DFT results

Formula & Symmetry & Functional & Formation enthalpy [eV per atom] \\
\hline
Zn2Cu2Sc & P2_1/m & r2SCAN meta-GGA & -0.21 \\